Computed values

compound & symmetry & case & functional & calculated smallest direct gap [eV] \\
\hline
TlSeS & P21/c & at 1.5 GPa & HSE06+D3(BJ) & 1.520 \\